First-principles data

With DFT (r2SCAN), we obtain for TaZn3 in Pm-3m a Vzz at the Ta nucleus of 0.00 ×10²¹ V/m², a Vzz at the Zn nucleus of 6.91 ×10²¹ V/m², a η of the EFG at Zn of 0.00, an absolute value of eQV_zz/h at the zinc nucleus of 20.4 MHz and a maximum zinc nuclear quadrupole resonance (NQR) frequency of 6.12 MHz.
With r2SCAN+rVV10 shifted to the HSE06 gap, we obtain for rhombohedral LaH2Br in R-3m a n⊥c (λ = 589 nm) of 2.31 and an index of refraction along c at a wavelength of 589 nm of 2.19.